{"compound": "InAlPSb", "space_group": "R3m", "system": "-2.4% biaxial strain in the (0001) plane", "method": "PBEsol", "ΔE vs. the undeformed cell [meV per atom]": 10.44, "average in-plane stress (tensile positive) [GPa]": -2.492}
{"compound": "Ga5Al2P2As5", "space_group": "R3m", "system": "+3% uniaxial strain along [1-100]", "method": "PET-MAD-S 1.6+D3(BJ) (machine-learned potential)", "ΔE vs. the undeformed cell [meV per atom]": 6.496, "uniaxial stress (+ tensile, − compressive) [GPa]": 3.249}
{"compound": "GeSi2N4", "space_group": "Pm", "system": "+3% uniaxial strain along [010], other dimensions held", "method": "PBEsol", "remark": "doubtful", "ΔE vs. the undeformed cell [meV per atom]": 14.15}
{"compound": "GeSn3Si2N8", "space_group": "C2", "system": "+0.75% biaxial strain in the (001) plane", "method": "SevenNet-l3i5 (machine-learned potential)", "ΔE vs. the undeformed cell [meV per atom]": 1.269, "average in-plane stress (tensile positive) [GPa]": 2.098}